Calculated properties

bare GaN(10-10), Ga atom (bonded to 3 C, and to N of the surface) of intact adsorbed GaMe3, coverage 1.01 per nm² | r2SCAN ΔSCF on r2SCAN+rVV10 geometries (remark: its lab check passed, but had no case like this; its calibration, in a metal, may not carry over; at best metastable, as a reacted form is lower) | BE(Ga 2p3/2) relative to E_vac of the surface prior to adsorption (single-line experimental calibration): 1120.89 eV
β-Ga2O3 (010) surface without adsorbates, surface Ga atom (bonded to H and 3 O; 0.1 Å above the adsorbate-free surface's top heavy atom) beside reacted H2 (split into H (on Ga) and H (on O)), surface coverage 0.73 nm⁻² | PBEsol ΔSCF on r2SCAN+rVV10 geometries (remark: its lab check passed, but had no case like this; the surface is metastable, as it has a lower form; its calibration, in a metal, may not carry over; other products may be lower) | BE(Ga 2p3/2) relative to E_vac of the surface prior to adsorption (single-line experimental calibration): 1122.25 eV